Computed values

- OH-terminated m-HfO2(-111) (terminal OH: 2.3 nm⁻², bridging OH: 2.3 nm⁻²), C atom (bonded to H, 2 C and Mg; one of 5 alike) of intact adsorbed MgCp2, θ = 0.76 nm⁻²: PBEsol ΔSCF on r²SCAN+rVV10 geometries (remark: its lab check passed, but had no case like this; partly dissociated, with a bond stretched by over 18%) C 1s BE (vs. E_vac of the adsorbate-free surface, one-point calibration to experiment) 288.59 eV
- splitting of surface-bound CH3CCH into surface-bound CH3CC and H on the Al/Ni-terminated (110) face of NiAl already carrying 12.8 adsorbed aluminum atoms per square nanometer, simulation cell of 0.94 nm² in the surface plane: harmonic transition-state theory on r²SCAN+rVV10//rev-vdW-DF2 (remark: the same calculation in rev-vdW-DF2 missed its lab check on clean surfaces' barriers) log10 of the rate constant of the forward reaction in s⁻¹ at 200 °C -8.4, log10 of the rate constant of the forward reaction in s⁻¹ at 300 °C -4.7, log10 of the rate constant of the forward reaction in s⁻¹ at 400 °C -2.1, log10 of the reverse rate coefficient in s⁻¹ per surface site at 300 °C, for unit coverages of the reacting species 2.9, log10 of the reaction probability per gas-surface collision at 300 °C -3.9
- Si0.5Ge0.5(100)-(2×1), with one H on each dimer atom, etch step (*Ge)(*GeH)(*Si)SiH + H2O(g) + H2O(g) → (*Ge)(*GeH)(*Si)Si(OH) + H2(g) + H2O(g) (H2O replacing H, with a second H2O as the proton's relay), at a site where one Si atom starts bonded to H at 1.49, Si at 2.36, Ge at 2.40, Ge at 2.45 Å, 1.22 nm² cell: ωB97M-V//r²SCAN+rVV10 with a CCSD(T) cluster correction (remark: not checked against measurements; one random arrangement of the alloy) E_coads of both molecules before reaction (negative if bound) -0.64 eV, ΔE_rxn (separated reactants → separated products) -0.55 eV, energy change from the separated reactants to the products as adsorbed, desorption not included -1.06 eV, co-desorption energy of the two gaseous products 0.51 eV
- silicon carbide (#216), C on Si's site at the extrinsic stacking fault on (111), in the q = 0 charge state: r²SCAN Q_Bader(C), site nearest the fault plane 0.09 e, shortest interatomic distance from C at the site adjacent to the fault plane (closest site) 1.676 Å, Q_Bader(C), far from the fault 0.08 e, nearest-neighbor distance of C far from the fault 1.681 Å, relaxation volume at a bulk-like site far from the fault plane -9.6 Å3
- reaction Ti(N(CH3)2)* → Ti(CH3NCH2)* + H* on N/Ti-terminated TiN(100): optB88-vdW//rev-vdW-DF2 (remark: this method puts whole depositions too far uphill) Δ_rE for separately adsorbed species 0.59 eV
- nitrogen-on-oxygen substitutional defect in amorphous indium-gallium-zinc oxide (In:Ga:Zn molar ratio of 1:2:1), O site with bonds of 1.88 Å to Ga, 2.03 and 2.12 Å to Zn and 2.32 Å to In before substitution: r²SCAN (remark: a learned potential made the glass; not checked against measurements, and a related check on crystals missed; a single hole may be bound too weakly; one site in one model) defect correlation energy U_eff -0.18 eV
- antipolar orthorhombic (Pbca) Hf0.5Zr0.5O2 doped with 6.25 cat.% Ce, on a (111) polar-phase template at -3% epitaxial strain, in its own energetically favored orientation, one Hf15Zr15Ce2O64 quasirandom configuration: GGA-PBEsol (remark: not checked against measurements) shortest pseudocubic lattice parameter 4.992 Å, median of the three pseudocubic lattice parameters 5.031 Å, long-axis lattice parameter of the pseudocubic cell 5.189 Å
- thermal atomic layer deposition of Mo on Mo(321) using Mo(CO)6, O3 and H2, pulsed in that order, doses: 10 Pa for 2 s then 100 Pa for 10 s then 100 Pa for 10 s, with 5 s purges: a mean-field microkinetic model on optB88-vdW//rev-vdW-DF2 (worse than guessing on published processes) (remark: this model missed its lab check; every site acts as a step edge in the model; the model has no sink for the precursor's carbon, so any that stays limits growth; saturation is unsure, as dense layers rebuild the surface; self-limited growth, with solid MoO2 favoured; the precursor alone deposits more if its residues can form a compound) net Mo GPC at 100 °C 3.1 atoms/nm²